Calculated properties

1. Mo-Ru-Al compound MoRu4Al3 (I4/mmm), Ir-for-Ru substitution, 1/16 substitution: PET-MAD-S 1.6 (machine-learned potential) energy of substitution -0.52 eV
2. Y5Si3 (P63/mcm), Pb substituting for Si, 1 in 12: LDA energy of substitution 0.28 eV
3. ordered In0.625Al0.375Sb (Amm2), Sn-for-Sb substitution (site 4 of 6), 1/16 substitution: PET-OMat-S (machine-learned potential) energy of substitution 0.70 eV
4. D019 WIr3, Ru-for-Ir substitution, 1/18 substitution: PBEsol energy of substitution -0.03 eV
5. scandium cobalt boride (ScCo3B2) (P6/mmm), Hf-for-Sc substitution, 1/6 substitution: r2SCAN energy of substitution -0.30 eV
6. half-Heusler TiPtGe (F-43m), Ir substituting for Ti, 1 in 8: PBEsol energy of substitution 4.67 eV
7. strontium copper oxide (Sr5Cu2O8) (I4/mmm), Ba-for-Sr substitution (site 2 of 2), 1/15 substitution: SevenNet-l3i5 (machine-learned potential) energy of substitution 0.75 eV
8. indium gallium aluminum oxide (InGaAl2O6) (R3m), Zn-for-In substitution, 1/4 substitution: SevenNet-l3i5 (machine-learned potential) energy of substitution 1.45 eV
9. L12 NbRu3, Pt-for-Ru substitution, 1/24 substitution: r2SCAN+SOC energy of substitution -1.16 eV
10. yttrium nickel selenide (Y5NiSe4) (I4/m), Br-for-Se substitution, 1/12 substitution: OFR2 (remark: doubtful: it includes the strain energy of another functional's geometry) energy of substitution 1.07 eV
11. Pd7ZnAs2Te2 (C2/m), In substituting for Pd (6-fold site), 1 in 28: r2SCAN energy of substitution 0.39 eV
12. ytterbium copper antimonide (YbCuSb) (Cmc2_1), As-for-Sb substitution, 1/8 substitution: PBEsol (remark: doubtful: the cells may differ in a second way, such as a distortion that only some of them made, so their differences needn't come from the stated change) energy of substitution -0.16 eV
13. tantalum vanadium silicide (TaV2Si6) (C222), Nb-for-Ta substitution, 1/4 substitution: PBEsol energy of substitution -0.21 eV
14. scandium indium nitride (Sc4In3N7) (Imm2), O-for-N substitution (site 3 of 7), 1/14 substitution: MACE-MPA-0 (machine-learned potential) energy of substitution -3.02 eV
15. Au-Cu-Zn compound Au4Cu3Zn (C2/m), Ni-for-Cu substitution (next to 8 Au and 4 Zn), 1/12 substitution: HSE06 energy of substitution 0.36 eV
16. MgCdSSe (Pm), Br-for-S substitution (next to 3 Cd and 1 Mg), 1/8 substitution: LDA (remark: doubtful: it includes the strain energy of another functional's geometry) energy of substitution 0.79 eV